Simulation summary

compound	space group	case	theory	remark	result
TlCdSbCl6	P312	-	MACE-MPA-0 (machine-learned potential)	-	bulk modulus 15 GPa
MnZn3O4	P-43m, #215	-	LDA	-	density of states within about 0.4 eV of the Fermi level 0.333 states/eV per atom; spin polarisation near the Fermi level 96.13 %; largest spin moment on one atom 4.210 μB; energy of mixing from ZnO and MnO in the F-43m structure -6.157 meV/atom
V6Ga2C	Immm	-	PET-OMat-S (machine-learned potential)	-	energy of formation -0.29 eV per atom
Ba3SiO5	P-43m	-	rigid-ion Morse (force field)	-	longitudinal speed of sound in a polycrystal 4.439 km/s; transverse speed of sound in a polycrystal 2.429 km/s; elastic Debye temperature 302.4 K
CH3Cl	Cmc21	at 3 GPa	rVV10	-	volume 9.6 Å³ per atom
FeSnSi	I4/mmm	-	r2SCAN	-	volume 15.8 Å³ per atom
Au3Ge	Pm-3m, #221	-	WC	-	energy of formation 0.08 eV per atom
In2S2Se	Imm2	-	BEEF-vdW	without LO-TO splitting	top optical phonon 278 cm⁻¹
Y3AgAl3Si2	P-62m, #189	-	HSE06	-	lowest optical phonon at the zone centre (negative if imaginary) 105.4 cm⁻¹
K2Rb2SeTe	R3m	-	r2SCAN+D3(BJ)	-	highest zone-centre vibration of the computed cell 116.9 cm⁻¹
Ta7Pt	I4/mmm, #139	-1% uniaxial strain along [100]	HSE06	-	lowest optical phonon at the zone centre (negative if imaginary) 97.73 cm⁻¹
CuGePAs	R3m	-	PET-OMat-S (machine-learned potential)	-	volume 20.5 Å³ per atom